trigonal InRh2Te3 [P-3m1, trigonal] | r2SCAN | calculated E_gap with SO coupling: 0.00 eV
tetragonal Pd9PtAl2 [P4/mmm, tetragonal] | r2SCAN | Pd 4d projected DOS at the Fermi level (states/eV per Pd atom): 0.87 | Pt 5d projected DOS at the Fermi level (states/eV per Pt atom): 0.90 | Al 3p projected DOS at the Fermi level (states/eV per Al atom): 0.10